Simulation summary

## cubic MgSe₄Zn₃ (space group P4̄3m, #215), Te replacing Se (Te_Se), site fraction 1/16
r²SCAN+D3(BJ)-ATM results
ΔE_sub: 0.80 eV

## hexagonal Al₂P₂Sr (space group P6₃/mmc, #194), Ga replacing Al (Ga_Al), site fraction 1/12
hybrid DFT (HSE06) results
remark: doubtful: it includes the strain energy of another functional's geometry
ΔE_sub: 0.17 eV

## In4Al2NP5 (space group Pm), Cd substituting for Al (site 2 of 2), 1 in 4
DFT (PBEsol) results
ΔE_sub: 1.75 eV

## cubic IrNiSi (space group F4̄3m, #216), Sb replacing Si (Sb_Si), site fraction 1/8
DFT (LDA) results
remark: doubtful: it includes the strain energy of another functional's geometry
ΔE_sub: 2.90 eV

## trigonal Au₄Ga₃Sb₃ (space group P3m1, #156), In replacing Au (In_Au) (site 3 of 4), site fraction 1/12
DFT (r2SCAN) results
ΔE_sub: 0.78 eV

## orthorhombic SiTi₃ (space group Cmcm, #63), Al replacing Si (Al_Si), site fraction 1/8
WC results
remark: doubtful: it includes the strain energy of another functional's geometry
ΔE_sub: 1.01 eV

## cubic Ag₄LaZn (space group F4̄3m, #216), Au replacing Ag (Au_Ag), site fraction 1/16
DFT (r2SCAN) results
ΔE_sub: -0.60 eV

## tetragonal AsBaFMg (space group P4/nmm, #129), Si replacing As (Si_As), site fraction 1/8
DFT (r2SCAN) results
ΔE_sub: 2.96 eV

## triclinic MnO₅SiZn (space group P1̄, #2), Fe replacing Mn (Fe_Mn) (site 1 of 2), site fraction 1/4
DFT (r2SCAN) results
remark: not the ground state
ΔE_sub: 2.01 eV

## SnGe4S2Te3 (space group Cm), Se substituting for S (3-fold site), 1 in 6
optB88-vdW results
remark: doubtful: it includes the strain energy of another functional's geometry
ΔE_sub: 0.43 eV

## tetragonal Al₄Ni₃Rh (space group P4/mmm, #123), Cu replacing Ni (Cu_Ni) (site 1 of 2), site fraction 1/12
optB88-vdW results
remark: doubtful: it includes the strain energy of another functional's geometry
ΔE_sub: 0.91 eV

## orthorhombic Ba₂Ga₃Sn₅ (space group C222, #21), Al replacing Sn (Al_Sn) (site 1 of 4), site fraction 1/15
DFT (r2SCAN) results
ΔE_sub: 0.28 eV

## YRh2Sn (space group I4/mmm), Ga substituting for Sn, 1 in 8
DFT (PBEsol) results
ΔE_sub: 0.15 eV

## cubic PtRh₇ (space group Fm3̄m, #225), Pd replacing Pt (Pd_Pt), site fraction 1/4
r²SCAN+rVV10 results
ΔE_sub: 0.44 eV

## trigonal AlCo₂Si₂ (space group P3̄m1, #164), Mg replacing Co (Mg_Co), site fraction 1/12
MACE-MPA-0 (machine-learned potential) results
ΔE_sub: 2.69 eV

## orthorhombic B₄Ta₃ (space group Immm, #71), In replacing Ta (In_Ta) (7-fold site), site fraction 1/15
BEEF-vdW results
remark: doubtful: it includes the strain energy of another functional's geometry
ΔE_sub: 4.55 eV